Computed values

CuCd2AlS4 (No. 82); DFT (PBEsol); elastic stiffness c13: 63.89 GPa; elastic stiffness c33: 89.94 GPa; elastic stiffness c44: 35.27 GPa; VRH Poisson's ratio: 0.349; speed of sound (longitudinal, polycrystalline): 4.955 km s⁻¹; speed of sound (shear waves, polycrystal): 2.384 km s⁻¹
V2In (No. 139); HISS; elastic stiffness c13: 97.17 GPa; elastic stiffness c33: 225.2 GPa; elastic stiffness c44: 120.1 GPa; VRH Poisson's ratio: 0.233; speed of sound (longitudinal, polycrystalline): 6.166 km s⁻¹; speed of sound (shear waves, polycrystal): 3.638 km s⁻¹
B2NP (No. 156); GFN1-xTB (tight binding); elastic stiffness c13: 80.04 GPa; elastic stiffness c33: 621.4 GPa; elastic stiffness c44: 149.1 GPa; VRH Poisson's ratio: 0.184; estimated Vickers hardness (empirical correlation): 26.31 GPa; speed of sound (longitudinal, polycrystalline): 12.08 km s⁻¹
ordered KBa0.5Sr0.5Sb (No. 115); DFT (PBEsol); elastic stiffness c13: 13.05 GPa; elastic stiffness c33: 38.77 GPa; elastic stiffness c44: 9.08 GPa; VRH Poisson's ratio: 0.291; speed of sound (longitudinal, polycrystalline): 3.189 km s⁻¹; speed of sound (shear waves, polycrystal): 1.730 km s⁻¹
CaZnO2 (No. 152); BEEF-vdW; elastic stiffness c13: 63.55 GPa; elastic stiffness c33: 136.0 GPa; elastic stiffness c44: 26.68 GPa; VRH Poisson's ratio: 0.389; speed of sound (longitudinal, polycrystalline): 5.719 km s⁻¹; speed of sound (shear waves, polycrystal): 2.440 km s⁻¹
VZn2Ga (No. 123); HSE06 hybrid DFT; elastic stiffness c13: 72.61 GPa; elastic stiffness c33: 229.3 GPa; elastic stiffness c44: 89.13 GPa; VRH Poisson's ratio: 0.232; speed of sound (longitudinal, polycrystalline): 5.652 km s⁻¹; speed of sound (shear waves, polycrystal): 3.341 km s⁻¹
Sr2GaO3H (No. 107); DFT (PBEsol); elastic stiffness c13: 65.21 GPa; elastic stiffness c33: 140.8 GPa; elastic stiffness c44: 50.07 GPa; VRH Poisson's ratio: 0.270; speed of sound (longitudinal, polycrystalline): 5.786 km s⁻¹; speed of sound (shear waves, polycrystal): 3.247 km s⁻¹
SrAc2S2H4 (I4/mmm); SOGGA; elastic stiffness c13: 36.65 GPa; elastic stiffness c33: 76.19 GPa; elastic stiffness c44: 39.12 GPa; VRH Poisson's ratio: 0.234; speed of sound (longitudinal, polycrystalline): 4.343 km s⁻¹; speed of sound (shear waves, polycrystal): 2.560 km s⁻¹
ordered In0.4Ga0.2Al0.4As (No. 119); r2SCAN meta-GGA; elastic stiffness c13: 50.58 GPa; elastic stiffness c33: 101.9 GPa; elastic stiffness c44: 48.76 GPa; VRH Poisson's ratio: 0.264; estimated Vickers hardness (empirical correlation): 5.735 GPa; speed of sound (longitudinal, polycrystalline): 4.944 km s⁻¹
Zr2Sn (I4/mmm); HISS; elastic stiffness c13: 74.68 GPa; elastic stiffness c33: 191.1 GPa; elastic stiffness c44: 89.50 GPa; VRH Poisson's ratio: 0.256
Mn3FeAl4 (No. 123); HSE03 (remark: doubtful: it relaxed to a cell whose proportions differ from the given one's by over 8%); elastic stiffness c13: 79.51 GPa; elastic stiffness c33: 108.8 GPa; elastic stiffness c44: 81.02 GPa; largest single-site spin moment (m_max): 4.114 μ_B; VRH Poisson's ratio: 0.303; speed of sound (longitudinal, polycrystalline): 5.711 km s⁻¹
Ti2GaC (No. 160); DFT (PBEsol); elastic stiffness c13: 66.74 GPa; elastic stiffness c33: 284.0 GPa; elastic stiffness c44: 100.1 GPa; VRH Poisson's ratio: 0.200; speed of sound (longitudinal, polycrystalline): 7.340 km s⁻¹; speed of sound (shear waves, polycrystal): 4.493 km s⁻¹
Cr6AlSi (No. 123); DFT (PBEsol) (remark: doubtful); elastic stiffness c13: 128.5 GPa; elastic stiffness c33: 325.7 GPa; elastic stiffness c44: 129.8 GPa; largest single-site spin moment (m_max): 1.469 μ_B; VRH Poisson's ratio: 0.253; speed of sound (longitudinal, polycrystalline): 7.076 km s⁻¹
Mo2IrRh (No. 123); DFT (PBEsol); elastic stiffness c13: 213.2 GPa; elastic stiffness c33: 544.5 GPa; elastic stiffness c44: 224.6 GPa; isotropically averaged Drude plasma energy: 7.381 eV; in-plane Drude plasma frequency: 7.554 eV; intraband plasma energy for polarisation parallel to the c axis: 7.021 eV
Ti2VSn (No. 123); HSE06 hybrid DFT; elastic stiffness c13: 98.42 GPa; elastic stiffness c33: 217.4 GPa; elastic stiffness c44: 56.41 GPa; VRH Poisson's ratio: 0.319; speed of sound (longitudinal, polycrystalline): 5.712 km s⁻¹; speed of sound (shear waves, polycrystal): 2.943 km s⁻¹
ordered NaIn0.5Ga0.5S2 (No. 121); DFT-LDA; elastic stiffness c13: 33.77 GPa; elastic stiffness c33: 74.62 GPa; elastic stiffness c44: 2.79 GPa; VRH Poisson's ratio: 0.416
ordered Mg0.25Cd0.25Zn0.5S (No. 160); DFT-LDA; elastic stiffness c13: 57.33 GPa; elastic stiffness c33: 129.3 GPa; elastic stiffness c44: 17.98 GPa; VRH Poisson's ratio: 0.370; speed of sound (longitudinal, polycrystalline): 5.226 km s⁻¹; speed of sound (shear waves, polycrystal): 2.372 km s⁻¹
SrCa2Al (No. 123); HSE06 hybrid DFT; elastic stiffness c13: 15.35 GPa; elastic stiffness c33: 31.11 GPa; elastic stiffness c44: 17.37 GPa; VRH Poisson's ratio: 0.217; speed of sound (longitudinal, polycrystalline): 4.299 km s⁻¹; speed of sound (shear waves, polycrystal): 2.584 km s⁻¹
ordered Ti1.5Hf0.5Cu (No. 123); DFT (PBEsol); elastic stiffness c13: 115.2 GPa; elastic stiffness c33: 156.7 GPa; elastic stiffness c44: 73.19 GPa; largest single-site spin moment (m_max): 0.618 μ_B; isotropically averaged Drude plasma energy: 3.347 eV; in-plane Drude plasma frequency: 3.598 eV
TiNbZn2 (No. 123); HSE12; elastic stiffness c13: 103.8 GPa; elastic stiffness c33: 193.0 GPa; elastic stiffness c44: 124.6 GPa; VRH Poisson's ratio: 0.272; speed of sound (longitudinal, polycrystalline): 5.700 km s⁻¹; speed of sound (shear waves, polycrystal): 3.192 km s⁻¹
OsGaTl (No. 107); DFT (PBEsol); elastic stiffness c13: 60.42 GPa; elastic stiffness c33: 138.0 GPa; elastic stiffness c44: 58.83 GPa; VRH Poisson's ratio: 0.280; speed of sound (longitudinal, polycrystalline): 3.544 km s⁻¹; speed of sound (shear waves, polycrystal): 1.959 km s⁻¹
K4GaBr5 (I4); DFT (PBEsol); elastic stiffness c13: 5.02 GPa; elastic stiffness c33: 34.01 GPa; elastic stiffness c44: 4.49 GPa; VRH Poisson's ratio: 0.287; speed of sound (longitudinal, polycrystalline): 2.919 km s⁻¹; speed of sound (shear waves, polycrystal): 1.594 km s⁻¹
RbAg3Se2 (No. 164); DFT (PBEsol); elastic stiffness c13: 9.68 GPa; elastic stiffness c33: 10.17 GPa; elastic stiffness c44: 10.50 GPa; VRH Poisson's ratio: 0.245; speed of sound (longitudinal, polycrystalline): 2.155 km s⁻¹; speed of sound (shear waves, polycrystal): 1.252 km s⁻¹
TaCrC (No. 156); HSE06 hybrid DFT; elastic stiffness c13: 143.7 GPa; elastic stiffness c33: 517.9 GPa; elastic stiffness c44: 108.3 GPa; VRH Poisson's ratio: 0.263; speed of sound (longitudinal, polycrystalline): 6.377 km s⁻¹; speed of sound (shear waves, polycrystal): 3.616 km s⁻¹
ordered Ge0.1Si0.9 (No. 82); GFN1-xTB (tight binding); elastic stiffness c13: 59.99 GPa; elastic stiffness c33: 126.7 GPa; elastic stiffness c44: 56.01 GPa; VRH Poisson's ratio: 0.267; estimated Vickers hardness (empirical correlation): 6.864 GPa; speed of sound (longitudinal, polycrystalline): 7.666 km s⁻¹
MgPt2In (No. 139); HSE06 hybrid DFT; elastic stiffness c13: 129.2 GPa; elastic stiffness c33: 219.7 GPa; elastic stiffness c44: 78.98 GPa; VRH Poisson's ratio: 0.315; speed of sound (longitudinal, polycrystalline): 4.232 km s⁻¹; speed of sound (shear waves, polycrystal): 2.201 km s⁻¹
ordered ZnS0.25Se0.25Te0.5 (No. 156); DFT (PBEsol); elastic stiffness c13: 34.81 GPa; elastic stiffness c33: 111.1 GPa; elastic stiffness c44: 22.18 GPa; VRH Poisson's ratio: 0.304; speed of sound (longitudinal, polycrystalline): 4.162 km s⁻¹; speed of sound (shear waves, polycrystal): 2.210 km s⁻¹
ZrTiZnGa (No. 119); DFT (PBEsol); elastic stiffness c13: 102.6 GPa; elastic stiffness c33: 163.9 GPa; elastic stiffness c44: 96.70 GPa; isotropically averaged Drude plasma energy: 3.610 eV; in-plane Drude plasma frequency: 4.035 eV; intraband plasma energy for polarisation parallel to the c axis: 2.557 eV
Sn4ZrS4Se6 (No. 156); rVV10; elastic stiffness c13: 16.84 GPa; elastic stiffness c33: 34.41 GPa; elastic stiffness c44: 8.74 GPa; VRH Poisson's ratio: 0.275
HgAlTeI (No. 156); DFT (PBEsol) (remark: doubtful: it relaxed to a cell whose proportions differ from the given one's by over 8%); elastic stiffness c13: 6.53 GPa; elastic stiffness c33: 17.26 GPa; elastic stiffness c44: 5.68 GPa; VRH Poisson's ratio: 0.252; speed of sound (longitudinal, polycrystalline): 2.164 km s⁻¹; speed of sound (shear waves, polycrystal): 1.246 km s⁻¹
Mg5STe4 (R3m); DFT (PBEsol); elastic stiffness c13: 26.93 GPa; elastic stiffness c33: 65.54 GPa; elastic stiffness c44: 10.10 GPa; VRH Poisson's ratio: 0.357; speed of sound (longitudinal, polycrystalline): 3.927 km s⁻¹; speed of sound (shear waves, polycrystal): 1.853 km s⁻¹
ordered Ga0.625In0.375P (No. 156); DFT (PBEsol); elastic stiffness c13: 37.20 GPa; elastic stiffness c33: 167.4 GPa; elastic stiffness c44: 33.71 GPa; VRH Poisson's ratio: 0.267; estimated Vickers hardness (empirical correlation): 6.293 GPa; speed of sound (longitudinal, polycrystalline): 5.442 km s⁻¹